First-principles data

Q: What does AM05 give for CsHg2InSe4 (#23)?
A: The E_form is -0.6 eV per atom.

Task: estimate the DFT-r2SCAN result for LaPdMnGe2 (F222).
Answer: average volume per atom 20 Å³ per atom